Computed values

Task: estimate the HSE06 result for the complex formed by an oxygen-site vacancy and fluorine on the oxygen site in ordered Hf₀.₅Zr₀.₅O₂ [Pc] (polar orthorhombic phase, Hf and Zr in alternate (001) planes, charge 0, spin 1/2, on the O site with 2 Hf and 1 Zr at a mean 2.11 Å and the O site with 2 Hf and 2 Zr at a mean 2.19 Å, about C1 symmetry, nucleus: Zr with 6 O at 2.05 to 2.27 Å, 3.53 Å from the atom with the most spin) (remark: not checked against measurements).
Answer: quadrupole coupling eQVzz/h of ⁹¹Zr -22.1 MHz and field-gradient asymmetry η 0.73

Task: estimate the r²SCAN on HSE06 geometries result for the complex formed by an oxygen-site vacancy and fluorine on the oxygen site in monoclinic zirconium oxide [P2₁/c] (charge 0, spin 1/2, on the O site with 4 Zr at a mean 2.21 Å and the O site with 3 Zr at a mean 2.09 Å, about C1 symmetry, nucleus: Zr with 5 O at 2.11 to 2.23 Å and 1 F at 2.23 Å, with the most spin) (remark: not checked against measurements).
Answer: quadrupole coupling eQVzz/h of ⁹¹Zr -41.6 MHz